{"compound": "ordered Mg0.5Zn0.5O", "space_group": "R-3m", "method": "WC", "remark": "doubtful: it includes the strain energy of another functional's geometry", "energy difference ΔE with respect to the Cm phase [meV per atom]": 2.34}
{"compound": "2H-SiC", "space_group": "P63mc", "method": "PBE+D4", "energy difference ΔE with respect to the Cm phase [meV per atom]": -876.3}
{"compound": "CuZr", "space_group": "Cmcm", "method": "MACE-MPA-0 (machine-learned potential)", "energy difference ΔE with respect to the Cm phase [meV per atom]": 2.72}